Calculated properties

Q: What does LDA on r2SCAN+rVV10 geometries give for a slab model of the tetragonal HfO$_{2}$ (001) surface (P42/nmc, free-standing, 2 cation layers) (indexed with a = 3.6 Å, b = 3.6 Å, c = 5.2 Å, coverage of 2 H$_{2}$O per 25 Å² on each surface) (remark: not checked against measurements; it may have no barrier to the lower form; only metastable)?
A: The ΔE vs. bulk m-phase (P21/c) and free H$_{2}$O at 0 K is -275.4 meV per cation.